Calculated properties

A neutral phosphorus vacancy in triclinic MgMnVP$_{2}$O$_{8}$F$_{2}$ in P-1 (30-atom supercell) was studied in r2SCAN meta-GGA, where its average nearest-neighbor outward relaxation at the defect site equals 0.220 angstrom and its maximum atomic displacement in the host lattice equals 0.390 angstrom.
Within DFT (PBEsol), carbon substituting for oxygen in cubic RuO$_{2}$ in Pa-3 (1/16 substitution) is found to have an electronic density of states near the Fermi level (within about 0.4 eV) of 0.544 states/eV per atom.
Within HSE06 hybrid DFT, hexagonal Sc$_{3}$Cu$_{3}$SiGe$_{2}$(10-10) in P-62m (thickness t = 16.7 Å) is found to have an electronic density of states near the Fermi level (within about 0.2 eV) of 0.139 states/eV per atom.
Antimony substituting for tin in tetragonal Sc$_{2}$Pd$_{2}$Sn in P4/mbm (1/6 substitution) was studied in PET-OMat-S (machine-learned potential), where its substitution energy equals -0.01 eV.
trigonal ordered InP$_{0.25}$As$_{0.25}$Sb$_{0.5}$(11-20) in P3m1 (thickness t = 6.6 Å) was studied in r²SCAN+rVV10, where its calculated band gap E$_{g}$ equals 1.05 eV.
Within HSE06 hybrid DFT, tetragonal ordered AlP$_{0.8}$Sb$_{0.2}$ in I-4 is found to have a calculated band gap E$_{g}$ of 2.05 eV.
Indium substituting for molybdenum (next to 3 S and 3 Se) in triclinic ordered MoVS$_{2.5}$Se$_{1.5}$ in P1 (1/4 substitution) was studied in r²SCAN+D3(BJ)-ATM (remark: doubtful: the cells may be in different spin or electronic states, so their differences needn't come from the stated change), where its electronic density of states near the Fermi level (within about 0.4 eV) equals 0.472 states/eV per atom.
rhombohedral Ba$_{2}$Pt$_{6}$SiAs(11-20) in R-3m (thickness t = 13.4 Å) was studied in r2SCAN meta-GGA, where its surface energy per unit area equals 0.90 J m⁻².
Indium substituting for tin (next to 3 Au and 3 Cu) in hexagonal AuCu$_{2}$Sn$_{3}$ in P6$_{3}$/mmc (1/18 substitution) was studied in WC, where its electronic density of states near the Fermi level (within about 0.4 eV) equals 0.321 states/eV per atom.
Molybdenum substituting for zirconium in tetragonal CaZr$_{2}$Pd$_{9}$ in P4/mmm (1/4 substitution) was studied in DFT (PBEsol), where its electronic density of states near the Fermi level (within about 0.4 eV) equals 0.367 states/eV per atom.
Within PET-OMat-S (machine-learned potential), the (100) surface of YCo4Sn2Ge4 in I-42m (9.8 Å film) is found to have a surface energy per unit area of 1.27 J m⁻².
rhombohedral YNi$_{2}$In(11-20) in R-3m (thickness t = 6.6 Å) was studied in HLE17, where its WF equals 4.14 eV.
Within mBEEF, tetragonal Sc$_{2}$HfIn(110) in P4/mmm (thickness t = 9.2 Å) is found to have a WF of 3.71 eV.
Selenium substituting for iodine in monoclinic InTeI in C2/m (1/12 substitution) was studied in r²SCANh (remark: doubtful), where its calculated widest band gap in the vicinity of the Fermi level equals 1.058 eV.
tetragonal CrNi$_{4}$(110) in I4/m (thickness t = 11.7 Å) was studied in HLE17, where its WF equals 4.87 eV.
Within DFT (PBEsol), orthorhombic Yb$_{3}$Co(100) in Pnma (thickness t = 14.3 Å) is found to have a surface energy per unit area of 1.10 J m⁻².
Within r²SCAN+D3(BJ), orthorhombic ordered In$_{0.2}$Al$_{0.8}$P$_{0.8}$Sb$_{0.2}$ in Imm2 is found to have a CBM effective mass of 0.38 m₀.
Within HSE06 hybrid DFT, tetragonal Fr$_{2}$PoCl$_{4}$Br$_{2}$ in I4/mmm is found to have a unit-cell parameter a of 7.909 angstrom, a lattice parameter c of 10.95 angstrom, a density ρ of 4.641 g/cm^3, a nearest-neighbor distance averaged over all atoms of 2.929 angstrom and a min. internuclear distance of 2.602 angstrom.
Within vdW-DF-C09, tetragonal Ti$_{4}$VN$_{4}$(001) in I4/m (thickness t = 4.2 Å) is found to have an electronic density of states near the Fermi level (within about 0.2 eV) of 0.665 states/eV per atom.
Within r2SCAN meta-GGA, monoclinic La$_{4}$N$_{2}$O$_{3}$ in C2/m is found to have a mean atomic volume of 19.3 Å³/atom.
Within HSEsol, a neutral V-on-Pd antisite in Ti3VPdSi3 in Pm (32-atom cell) is found to have an electronic density of states near the Fermi level (within about 0.4 eV) of 0.489 states/eV per atom.
Within r2SCAN meta-GGA, Ta4Ni3PtSi4 in P-43m is found to have a formation energy of -0.36 eV/atom.
A neutral gold vacancy (next to 3 Ge) in monoclinic Ba$_{4}$Au$_{5}$Ge$_{3}$ in Cm (pure-element reservoirs, 36-atom supercell) was studied in HSE06 hybrid DFT (remark: doubtful: it includes the strain energy of another functional's geometry), where its defect formation energy equals 1.69 eV.
Within r2SCAN meta-GGA, tetragonal Mg$_{2}$Pd$_{9}$Au in P4/mmm is found to have a unit-cell parameter a of 3.938 angstrom and a lattice parameter c of 11.83 angstrom.
hexagonal CaLaNi$_{4}$Ge$_{2}$ in P-6m2 was studied in DFT (PBEsol), where its formation energy equals -0.52 eV/atom.
Within MACE-MPA-0 (machine-learned potential), Zr3Rh2PdAlIn2 in Amm2 is found to have a formation energy of -0.71 eV/atom.
An isolated sheet of rhombohedral MgPSe$_{3}$ in R-3 (2-layer stack) was studied in DFT-LDA, where its calculated band gap E$_{g}$ equals 2.04 eV.
Within HISS, an isolated sheet of orthorhombic ScInS$_{3}$ in Cmc2$_{1}$ (2-layer stack) is found to have a calculated lowest direct bandgap of 3.544 eV and a hole eff. mass (directional harmonic avg.) of 1.161 m₀.
A neutral nickel vacancy (5-fold site) in hexagonal Ni$_{5}$Si$_{3}$ in P6$_{3}$/mcm (32-atom supercell) was studied in HSE06 hybrid DFT (remark: doubtful: the average over energy may be far from the value at the Fermi level itself, and can even change the other way), where its electronic density of states near the Fermi level (within about 0.4 eV) equals 0.253 states/eV per atom.
Within DFT (PBEsol), tetragonal RhCo$_{2}$Al$_{3}$(110) in P4/mmm (thickness t = 6.1 Å) is found to have a WF of 4.90 eV.
Within DFT (PBEsol), tetragonal TaTiAl$_{2}$ in P4/mmm is found to have an electronic density of states near the Fermi level (within about 0.4 eV) of 0.667 states/eV per atom.
Within r2SCAN meta-GGA, arsenic substituting for tin (next to 2 Ge and 2 Si) in triclinic SnGe$_{4}$Si in P1 (1/4 substitution) is found to have a substitution energy of 0.37 eV.